Simulation summary

## α-Al2O3 (R-3c), Pt on Al's site, charge -3, Pt relaxed off the site
r2SCAN results
smallest eigenvalue of the on-site force-constant matrix of Pt: 9.9 eV/Å²
middle eigenvalue of the on-site force-constant matrix of Pt: 16.4 eV/Å²
on-site force constant of Pt along the stiffest direction: 38.5 eV/Å²